Computed values

Formula	Symmetry	Case	Theory	Remark	E − E(I$\bar{4}$m2 ordering) [meV/atom]
NiFeCaSi$_2$	F222, No. 22	-	OFR2	doubtful: it includes the strain energy of another functional's geometry	-2.177
IrLaMgGe$_2$	C2, No. 5	-	optPBE-vdW	doubtful: it includes the strain energy of another functional's geometry	21.54
SrTiNiAs2	C2	-	BEEF-vdW	doubtful: it includes the strain energy of another functional's geometry	91.92
PtPdLaGe$_2$	C2, No. 5	-	r2SCAN meta-GGA	doubtful: the cells may differ in a second way, such as a distortion that only some of them made, so their differences needn't come from the stated change	-1.610
In2Ga2AlSb5	C222	-	HSE06 hybrid DFT	-	-0.494
RhFeSrAs$_2$	C2, No. 5	-	r²SCAN-L	doubtful: it includes the strain energy of another functional's geometry	-28.24
CdLiCsSe$_2$	P2/c, No. 13	-	HSE06 hybrid DFT	-	11.25
Hg$_2$Cd$_2$MgSe$_5$	C2, No. 5	-	DFT (PBEsol)	doubtful: it relaxed to a cell whose proportions differ from the given one's by over 8%	2.278
Ag$_2$RbCsBr$_6$	P4/mmm, No. 123	P4/mmm chemical order, 33% hetero-pairs	HSE06 hybrid DFT	doubtful: it includes the strain energy of another functional's geometry	0.376
SrCuMnGe2	F222	F222 order	HSEsol	not the ground state; doubtful: it includes the strain energy of another functional's geometry	46.82
CaAgZnSi2	C2	-	AM05	doubtful: it includes the strain energy of another functional's geometry	-0.068